With r2SCAN+SOC, we obtain for SnNiY (space group No. 62) (r²SCAN meta-GGA geometry, axes labelled c, a, b from longest to shortest) a specific Sharvin conductance, (001) plane of 0.326 ×10¹⁵ S/m², a specific Sharvin conductance, (100) plane of 0.369 ×10¹⁵ S/m², a specific Sharvin conductance, (010) plane of 0.535 ×10¹⁵ S/m², a specific Sharvin conductance, (110) plane of 0.492 ×10¹⁵ S/m², a specific Sharvin conductance, (101) plane of 0.353 ×10¹⁵ S/m² and a specific Sharvin conductance, (011) plane of 0.501 ×10¹⁵ S/m². Calculations on Zr$_5$Ge$_3$ (space group No. 193) (r2SCAN-relaxed structure) with r2SCAN+SOC yield a specific Sharvin conductance, (0001) plane of 0.354 ×10¹⁵ S/m², a specific Sharvin conductance, (10-10) plane of 0.237 ×10¹⁵ S/m², a specific Sharvin conductance, (11-20) plane of 0.240 ×10¹⁵ S/m² and a specific Sharvin conductance, (10-11) plane of 0.330 ×10¹⁵ S/m². Calculations on TiCuGe (space group Pnma) (r2SCAN structure, axes b < a < c) with GGA-PBEsol yield a specific Sharvin conductance, (111) plane of 0.362 ×10¹⁵ S/m². Calculations on Sn$_6$Nb$_6$Y (space group No. 191) (r2SCAN-relaxed structure) with HSE yield a specific Sharvin conductance, (0001) plane of 0.137 ×10¹⁵ S/m², a specific Sharvin conductance, (10-10) plane of 0.157 ×10¹⁵ S/m², a specific Sharvin conductance, (11-20) plane of 0.160 ×10¹⁵ S/m² and a specific Sharvin conductance, (10-11) plane of 0.155 ×10¹⁵ S/m². Calculations on YPdGe (space group Imm2) (r2SCAN structure, axes a < c < b) with GGA-PBEsol yield a specific Sharvin conductance, (001) plane of 0.205 ×10¹⁵ S/m², a specific Sharvin conductance, (100) plane of 0.413 ×10¹⁵ S/m², a specific Sharvin conductance, (010) plane of 0.198 ×10¹⁵ S/m², a specific Sharvin conductance, (110) plane of 0.407 ×10¹⁵ S/m², a specific Sharvin conductance, (101) plane of 0.375 ×10¹⁵ S/m² and a specific Sharvin conductance, (011) plane of 0.207 ×10¹⁵ S/m². With LAK, we obtain for Li4Ba3Bi4 (space group Immm) (r2SCAN structure, axes a < b < c) (remark: without dispersion, so weakly bound layers or chains may lie too far apart) a specific Sharvin conductance, (111) plane of 0.0721 ×10¹⁵ S/m². With LAK, we obtain for Hf$_5$Ge$_3$ (space group No. 193) (r2SCAN-relaxed structure) a specific Sharvin conductance, (0001) plane of 0.391 ×10¹⁵ S/m², a specific Sharvin conductance, (10-10) plane of 0.253 ×10¹⁵ S/m², a specific Sharvin conductance, (11-20) plane of 0.250 ×10¹⁵ S/m² and a specific Sharvin conductance, (10-11) plane of 0.362 ×10¹⁵ S/m². Calculations on InAg$_2$Mg (space group No. 225) (r2SCAN-relaxed structure) with GGA-PBEsol (remark: the lattice has imaginary phonons at 295 K in one or more functionals) yield a specific Sharvin conductance, (001) plane of 0.627 ×10¹⁵ S/m², a specific Sharvin conductance, (110) plane of 0.615 ×10¹⁵ S/m² and a specific Sharvin conductance, (111) plane of 0.638 ×10¹⁵ S/m². Calculations on hexagonal close-packed zinc metal with LAK (remark: not checked against measurements) yield a specific Sharvin conductance, (0001) plane of 0.818 ×10¹⁵ S/m², a specific Sharvin conductance, (10-10) plane of 0.680 ×10¹⁵ S/m², a specific Sharvin conductance, (11-20) plane of 0.723 ×10¹⁵ S/m², a specific Sharvin conductance, (10-11) plane of 0.736 ×10¹⁵ S/m² and an average Sharvin conductance per unit area over all plane orientations of 0.766 ×10¹⁵ S/m². With GGA-PBEsol, we obtain for SnCa (space group No. 63) (r²SCAN geometry, c < a < b setting) a specific Sharvin conductance, (001) plane of 0.346 ×10¹⁵ S/m², a specific Sharvin conductance, (100) plane of 0.257 ×10¹⁵ S/m², a specific Sharvin conductance, (010) plane of 0.214 ×10¹⁵ S/m², a specific Sharvin conductance, (110) plane of 0.265 ×10¹⁵ S/m², a specific Sharvin conductance, (101) plane of 0.322 ×10¹⁵ S/m² and a specific Sharvin conductance, (011) plane of 0.331 ×10¹⁵ S/m². With r2SCAN+SOC, we obtain for OsLuB$_2$ (space group No. 62) (r²SCAN meta-GGA geometry, axes labelled c, a, b from longest to shortest) a specific Sharvin conductance, (111) plane of 0.171 ×10¹⁵ S/m². Calculations on molybdenum hemicarbide (space group No. 60) (at the r2SCAN equilibrium geometry, lattice constants ordered a < c < b) with GGA-PBEsol yield a specific Sharvin conductance, (001) plane of 0.752 ×10¹⁵ S/m², a specific Sharvin conductance, (100) plane of 0.741 ×10¹⁵ S/m², a specific Sharvin conductance, (010) plane of 0.589 ×10¹⁵ S/m², a specific Sharvin conductance, (110) plane of 0.706 ×10¹⁵ S/m², a specific Sharvin conductance, (101) plane of 0.764 ×10¹⁵ S/m² and a specific Sharvin conductance, (011) plane of 0.697 ×10¹⁵ S/m². Calculations on Sn$_4$Au$_3$Li (space group No. 186) (r2SCAN-relaxed structure) with HSE yield a specific Sharvin conductance, (0001) plane of 0.244 ×10¹⁵ S/m², a specific Sharvin conductance, (10-10) plane of 0.418 ×10¹⁵ S/m², a specific Sharvin conductance, (11-20) plane of 0.423 ×10¹⁵ S/m² and a specific Sharvin conductance, (10-11) plane of 0.419 ×10¹⁵ S/m². Calculations on CrB-type ZrAl (space group Cmcm) (r2SCAN structure, axes a < c < b) with r2SCAN+SOC yield a specific Sharvin conductance, (111) plane of 0.699 ×10¹⁵ S/m². Calculations on Pd$_2$Zr (space group No. 139) (r2SCAN-relaxed structure) with r2SCAN+SOC (remark: the lattice has imaginary phonons at 295 K in one or more functionals) yield a specific Sharvin conductance, (001) plane of 0.439 ×10¹⁵ S/m², a specific Sharvin conductance, (100) plane of 0.673 ×10¹⁵ S/m², a specific Sharvin conductance, (110) plane of 0.671 ×10¹⁵ S/m², a specific Sharvin conductance, (101) plane of 0.640 ×10¹⁵ S/m² and a specific Sharvin conductance, (111) plane of 0.656 ×10¹⁵ S/m². Calculations on AgPd$_5$P (space group No. 123) with TASK (remark: not checked against measurements) yield a specific Sharvin conductance, (001) plane of 0.577 ×10¹⁵ S/m², a specific Sharvin conductance, (100) plane of 0.539 ×10¹⁵ S/m², a specific Sharvin conductance, (110) plane of 0.576 ×10¹⁵ S/m², a specific Sharvin conductance, (101) plane of 0.560 ×10¹⁵ S/m², a specific Sharvin conductance, (111) plane of 0.570 ×10¹⁵ S/m² and an average Sharvin conductance per unit area over all plane orientations of 0.565 ×10¹⁵ S/m². Calculations on Sn$_2$PdLa (space group No. 63) (at the r2SCAN equilibrium geometry, lattice constants ordered a < c < b) with HSE yield a specific Sharvin conductance, (111) plane of 0.420 ×10¹⁵ S/m². With LAK, we obtain for inverse perovskite AlSc$_3$C (r2SCAN-relaxed structure) a specific Sharvin conductance, (001) plane of 0.0534 ×10¹⁵ S/m², a specific Sharvin conductance, (110) plane of 0.0487 ×10¹⁵ S/m² and a specific Sharvin conductance, (111) plane of 0.0495 ×10¹⁵ S/m². With HSE, we obtain for PdZrSi (space group No. 62) (r²SCAN meta-GGA geometry, axes labelled c, a, b from longest to shortest) (remark: its Fermi surface is small, so slight doping could change this greatly) a specific Sharvin conductance, (001) plane of 0.0376 ×10¹⁵ S/m², a specific Sharvin conductance, (100) plane of 0.0405 ×10¹⁵ S/m², a specific Sharvin conductance, (010) plane of 0.0542 ×10¹⁵ S/m², a specific Sharvin conductance, (110) plane of 0.0524 ×10¹⁵ S/m², a specific Sharvin conductance, (101) plane of 0.0385 ×10¹⁵ S/m² and a specific Sharvin conductance, (011) plane of 0.0511 ×10¹⁵ S/m². Calculations on RbAu3Ga2 (space group Pnma) (r2SCAN structure, axes b < c < a) with r²SCAN yield a specific Sharvin conductance, (001) plane of 0.168 ×10¹⁵ S/m², a specific Sharvin conductance, (100) plane of 0.215 ×10¹⁵ S/m², a specific Sharvin conductance, (010) plane of 0.317 ×10¹⁵ S/m², a specific Sharvin conductance, (110) plane of 0.311 ×10¹⁵ S/m², a specific Sharvin conductance, (101) plane of 0.180 ×10¹⁵ S/m² and a specific Sharvin conductance, (011) plane of 0.268 ×10¹⁵ S/m². Calculations on alpha-ThSi2-type lanthanum disilicide (space group No. 141) (r2SCAN-relaxed structure) with HSE yield a specific Sharvin conductance, (001) plane of 0.460 ×10¹⁵ S/m², a specific Sharvin conductance, (100) plane of 0.526 ×10¹⁵ S/m², a specific Sharvin conductance, (110) plane of 0.538 ×10¹⁵ S/m², a specific Sharvin conductance, (101) plane of 0.514 ×10¹⁵ S/m² and a specific Sharvin conductance, (111) plane of 0.534 ×10¹⁵ S/m². With GGA-PBEsol, we obtain for Al$_2$NiLu (space group No. 63) (at the r2SCAN equilibrium geometry, lattice constants ordered a < c < b) a specific Sharvin conductance, (111) plane of 0.511 ×10¹⁵ S/m². Calculations on Ni2Ga3 (space group P-3m1) with RPBE (remark: not checked against measurements) yield a specific Sharvin conductance, (0001) plane of 0.437 ×10¹⁵ S/m², a specific Sharvin conductance, (10-10) plane of 0.587 ×10¹⁵ S/m², a specific Sharvin conductance, (11-20) plane of 0.574 ×10¹⁵ S/m², a specific Sharvin conductance, (10-11) plane of 0.560 ×10¹⁵ S/m² and an average Sharvin conductance per unit area over all plane orientations of 0.546 ×10¹⁵ S/m². With HSE, we obtain for YAgSn (space group P63mc) (r2SCAN structure) a specific Sharvin conductance, (0001) plane of 0.0579 ×10¹⁵ S/m², a specific Sharvin conductance, (10-10) plane of 0.0955 ×10¹⁵ S/m², a specific Sharvin conductance, (11-20) plane of 0.0978 ×10¹⁵ S/m² and a specific Sharvin conductance, (10-11) plane of 0.0893 ×10¹⁵ S/m². Calculations on LaRh (space group Cmcm) (r2SCAN structure, axes a < c < b) with GGA-PBEsol yield a specific Sharvin conductance, (111) plane of 0.301 ×10¹⁵ S/m². Calculations on InCa (space group No. 221) (r2SCAN-relaxed structure) with HSE (remark: the lattice has imaginary phonons at 295 K in one or more functionals) yield a specific Sharvin conductance, (001) plane of 0.504 ×10¹⁵ S/m², a specific Sharvin conductance, (110) plane of 0.615 ×10¹⁵ S/m² and a specific Sharvin conductance, (111) plane of 0.676 ×10¹⁵ S/m². With GGA-PBEsol, we obtain for B$_{13}$C$_2$ (space group No. 166) (r2SCAN-relaxed structure) a specific Sharvin conductance, (0001) plane of 0.496 ×10¹⁵ S/m², a specific Sharvin conductance, (10-10) plane of 0.345 ×10¹⁵ S/m², a specific Sharvin conductance, (11-20) plane of 0.343 ×10¹⁵ S/m² and a specific Sharvin conductance, (10-11) plane of 0.360 ×10¹⁵ S/m². With LAK, we obtain for HfBeSi (space group P63/mmc) (r2SCAN structure) a specific Sharvin conductance, (0001) plane of 0.181 ×10¹⁵ S/m², a specific Sharvin conductance, (10-10) plane of 0.178 ×10¹⁵ S/m², a specific Sharvin conductance, (11-20) plane of 0.176 ×10¹⁵ S/m² and a specific Sharvin conductance, (10-11) plane of 0.180 ×10¹⁵ S/m². Calculations on α-Cr$_2$Ti (r2SCAN-relaxed structure) with HSE yield a specific Sharvin conductance, (001) plane of 0.538 ×10¹⁵ S/m², a specific Sharvin conductance, (110) plane of 0.555 ×10¹⁵ S/m² and a specific Sharvin conductance, (111) plane of 0.558 ×10¹⁵ S/m². With GGA-PBEsol, we obtain for Pd$_2$YO$_4$ (space group No. 88) (r2SCAN-relaxed structure) a specific Sharvin conductance, (001) plane of 0.0620 ×10¹⁵ S/m², a specific Sharvin conductance, (100) plane of 0.354 ×10¹⁵ S/m², a specific Sharvin conductance, (110) plane of 0.440 ×10¹⁵ S/m², a specific Sharvin conductance, (101) plane of 0.310 ×10¹⁵ S/m² and a specific Sharvin conductance, (111) plane of 0.409 ×10¹⁵ S/m². With r2SCAN+SOC, we obtain for B19 IrW (space group No. 51) (remark: not checked against measurements) a specific Sharvin conductance, (001) plane of 0.741 ×10¹⁵ S/m², a specific Sharvin conductance, (100) plane of 0.829 ×10¹⁵ S/m², a specific Sharvin conductance, (010) plane of 0.933 ×10¹⁵ S/m², a specific Sharvin conductance, (110) plane of 0.956 ×10¹⁵ S/m², a specific Sharvin conductance, (101) plane of 0.831 ×10¹⁵ S/m² and a specific Sharvin conductance, (011) plane of 0.924 ×10¹⁵ S/m². With r²SCAN, we obtain for Pt2CdZn (space group P4/mmm) (r2SCAN structure) a specific Sharvin conductance, (001) plane of 0.735 ×10¹⁵ S/m², a specific Sharvin conductance, (100) plane of 0.642 ×10¹⁵ S/m², a specific Sharvin conductance, (110) plane of 0.582 ×10¹⁵ S/m², a specific Sharvin conductance, (101) plane of 0.628 ×10¹⁵ S/m² and a specific Sharvin conductance, (111) plane of 0.602 ×10¹⁵ S/m².